According to rev-vdW-DF2, MoF$_6$* → MoF$_5$* + F* on Mo(321) precovered with 10.8 F/nm² (A = 1.11 nm²) (remark: this method missed its lab check on clean surfaces' barriers; any barrier to entering the layer is left out) has a transition-state energy relative to the gas-phase reactant of -0.57 eV.
According to HISS, an interstitial O$_2$ molecule in 1:3:2 amorphous In-Ga-Zn oxide (ratio In:Ga:Zn) (mean over sites beside voids) (remark: a learned potential made the glass; not checked against measurements; it may sooner change its charge at most sites; a lower hop is often missed; one hop doesn't show how mobile it is; the sites that gave a value needn't be typical) has a lowest single-hop diffusion barrier for O$_2$ (q = 0) of 1.91 eV.
According to DD-RSH-CAM, Bi on Al's site in Ga7AlAs8 (space group F-43m) (an ordered alloy) (remark: spin-orbit coupling matters here, and is left out) has a (+1/+2) double donor level above the valence band of 0.46 eV, a (+1/+2) double donor level below the conduction band of 1.25 eV, a (0/+1) donor level above the valence band of 0.94 eV and a (0/+1) donor level below the conduction band of 0.76 eV.
At the r2SCAN meta-GGA level, Cd$_\text{i}$ diffusion in titanium(III) nitride (space group Fm-3m) (remark: not checked against measurements) shows a 3D migration barrier of 0.51 eV and a formation energy of the highest transition state for Cd migration, referenced to bulk Cd of 14.83 eV.
At the TASK on r2SCAN geometries level, Mg-doped 3C-SiC (F-43m) with 3.12% of the C sites substituted (1.5×10²¹ cm⁻³) (neutral dopants in a periodic supercell, lattice constants fixed at the undoped r2SCAN values, 3m site symmetry, without SOC) (remark: not checked against measurements) shows a calculated host E$_g$ without dopants of 1.990 eV.
At the r2SCAN meta-GGA level, Cu solute in dinickel silicide (space group Pnma) (chemical potentials bounded by the elemental phases or spontaneous vacancy formation, competing compounds not considered) (remark: not checked against measurements) shows an equilibrium E$_a$ for interstitial diffusion from the ground-state site, Ni-rich of 4.35 eV and an equilibrium E$_a$ for interstitial diffusion from the ground-state site, Si-rich of 4.20 eV.
At the HSE06 hybrid DFT level, a Ga atom (bonded to 4 N at 1.92 to 1.97 Å; 3.7 Å from the defect's centre; 4.1 Å into the Al0.25Ga0.75N from the interface at the N face (000-1) of Al0.25Ga0.75N) at interstitial H (charge -1; 4.8 Å into the Al0.25Ga0.75N from the interface at the N face (000-1) of Al0.25Ga0.75N) in a stack of Al$_2$O$_3$ film on the Al$_{0.25}$Ga$_{0.75}$N(0001) substrate (remark: one small model of the interface; the glass has partly ordered) shows a ground-state intrinsic atomic orbital charge q$_{IAO}$ of Ga of 0.85 e.
According to TASK on r2SCAN geometries, Zn$_2$SnO$_4$ (P$_{4122}$), with 25% of Sn replaced by Si (3.1 × 10^21 cm^-3) (periodically repeated neutral dopants, lattice constants fixed at the undoped r2SCAN values, no SOC) (remark: not checked against measurements) has a doped-to-undoped conduction band velocity ratio at the filling level for one electron per dopant, corrected for supercell band folding of 1, a spectral weight retained by the unfolded CB at the energy that one electron per dopant would fill it to of 92 %, a silicon admixture in the conduction band at the level reached if each dopant gave one electron of 1.0 % and a host CB weight on the substitution site before doping (at E$_F$ for one electron per dopant) of 6.4 %.
According to ωB97M-V//r2SCAN+rVV10, the reaction Zr(acnac)3* + F* → Zr vacancy + ZrF(acnac)3(g) (acnac = 4-iminopent-2-en-2-olate) at a top Zr atom (originally bonded to 6 F) on β-ZrF$_4$ (100) facet (cell area 1.54 nm²) (remark: not checked against measurements; a state may be metastable; crowded by its periodic images) has an E$_{des}$(etch product) of 3.59 eV.
At the rev-vdW-DF2 level, an ordered monolayer of the thiol C12H26S (R-SH → RS* + ½ H2, R = dodecyl) on pristine TiC(100) (surface density 5.36 molecules per nm², 1 in each cell) (remark: this kind of calculation missed its lab check; such changes were mostly too negative) shows a ΔWF upon coating of -2.12 eV.
According to r2SCAN meta-GGA, an O atom (bonded to 3 In; to 4 In without the defect; 3.80 Å from the defect) at an O vacancy holding two H (charge +2; as one H on metal and a hydroxyl; the missing O was bonded to 3 In; nearest metals In at 2.0 Å, In at 2.3 Å, In at 2.7 Å, Zn at 2.8 Å and In at 3.5 Å) in amorphous InZnO_x (In/Zn = 5/1) (remark: not checked against measurements; a learned potential made the glass; without the cell's charged background, about 0.2 eV higher per unit of positive charge; with the core hole its sign may differ) has an O 1s BE shift (initial state only) vs. mean O BE of the defect-free film of -0.01 eV and an initial-state O 1s core-level binding energy shift relative to the same atom in the defect-free structure of 0.22 eV.
At the DD-PBE0 on HSE06 geometries level, F on C's site next to vanadium (V, which isn't a vacancy) on Si's site in 4H-SiC (space group P63mc) (4H polytype, charge +1, spin 3/2, on the hexagonal site of C and the quasi-cubic site of Si, about C1 symmetry, nucleus: Si with 4 C at 1.87 to 1.89 Å, 5.31 Å from the atom with the most spin) (remark: this charge is never the stable one; a state with opposed spins is lower; the ground state is unsure) shows a local spin population from Voronoi analysis of 0.026 electrons.